First-principles data

According to ωB97M-V//r²SCAN+rVV10 with a CCSD(T) cluster correction, the etch step (*Si)2(*SiH)SiH + HF(g) → (*Si)2SiHF + *SiH2 (HF breaking the Si-Si dimer bond) on Si(100)-(2×1), with one H on each dimer atom (1.18 nm² cell) (remark: not checked against measurements) has an adsorption energy before reaction (negative if bound) of -0.18 eV and an energy change from the separated reactants to the product of -1.21 eV.

At the DD-PBE0 level, O_i in a-In-Zn-O (In:Zn = 1:1) (site that forms a peroxide in charge state 0, with one O bonded to Zn at 2.12 Å and In at 2.19 Å and the other to In at 2.25, 2.34 and 2.55 Å, E$_{F}$ at the CBM, relative to ½O$_{2}$) (remark: a learned potential made the glass; not checked against measurements, and a related check on crystals missed; one site in one model; includes a lasting rearrangement of the glass) shows an E$_{form}$, charge state -2 of -0.69 eV.

At the r²SCAN+rVV10 level, Pt adatom on a free-standing h-BN monolayer with a 21.8° 5-7 grain boundary with N-N bonds (remark: not checked against measurements) shows an out-of-plane diffusion barrier across the sheet from the top side, from the landing site of 2.20 eV and a ΔE‡ for upward passage through the sheet, relative to the landing site on the lower face of 2.20 eV.

At the transition-state theory on ωB97M-V//r²SCAN+rVV10 level, the reaction O-H* + MoO2Cl2 → O-MoO2Cl* + HCl at a full inhibitor layer of methanesulfonic acid (bound by MeSO3H + OH* → CH3SO3* + H2O; 3.6 per nm²), less one molecule per cell, on a-Al$_{2}$O$_{3}$ with an OH site density of 7.2 sites/nm² (in-plane cell area 1.11 nm², pressure of the gas 10 Pa) (remark: not checked against measurements; one patch of a glass that a learned potential made; the slab has a lower form; with estimated vibrations) shows a lg(r$_{net}$ / s⁻¹) per site, competing pathways excluded, T = 250 °C of -1.4, a lg(r$_{net}$ / s⁻¹) per site, competing pathways excluded, T = 400 °C of -1.2 and a lg(r$_{net}$ / s⁻¹) per site, competing pathways excluded, T = 550 °C of -1.0.

At the r²SCAN+rVV10 level, a rearranged configuration of the OH-covered amorphous InGaZnO$_{4}$ surface after exchange of 5.2 OH groups per nm² for Br (1.16 nm² supercell) (remark: a rebuilt layer, which a real surface needn't reach; from a provisional projection; one patch of a glass that a learned potential made) shows a mean ICOHP per Br-Ga bond, added Br with 1 Ga neighbors of -6.92 eV and a mean Br-Ga bond order (ICOBI) for added Br bonded to 1 Ga of 0.97.

At the DFT (PBEsol) level, a 5-atom Mo cluster on bare θ-TaN(0001), ending in Ta (lowest flat-lying form) shows a closest Mo···Mo contact within the cluster of 2.37 Å, a shortest distance to a surface Ta atom of 2.53 Å, a Bader net charge on the supported cluster (positive = electron-deficient) of -1.43 e, a total Hirshfeld spin moment of the cluster of 0.0 Bohr magnetons and a binding energy of the cluster to the surface, relative to the free cluster in the same frozen geometry (positive if bound) of 19.57 eV.

At the scalar-relativistic r²SCAN level, an isolated B⁰–Cs⁰ atom pair (spin treatment: unrestricted, state: lowest found) shows a net number of unpaired spins at a separation of 2.2 Å of 2 and a net number of unpaired spins at a separation of 2.4 Å of 2.

At the optB88-vdW//r²SCAN+rVV10 level, the reaction O-H* + Ta(NMe2)5 → O-Ta(NMe2)4* + HNMe2 (Ta(NMe2)5 = pentakis(dimethylamido)tantalum) at a full inhibitor layer of bis(dimethylamino)dimethylsilane (bound by SiMe2(NMe2)2 + H* → SiC4H12N* + C2H7N; 0.7 per nm²) on methyl-functionalized amorphous SiO$_{2}$ (model of SiOCH) with 2.8 Si-CH$_{3}$/nm² and 1.4 OH/nm² (surface cell area 1.45 nm²) (remark: not checked against measurements; from a constrained structure, not a true saddle; one patch of a glass that a learned potential made; the slab may have a lower form) shows an E$_{TS}$ relative to the separated reactants of 0.03 eV, an energy barrier with respect to the adsorbed state of 1.06 eV and an inhibitor-induced shift in transition-state energy (inhibited minus uninhibited surface, each at its best site) of 1.19 eV.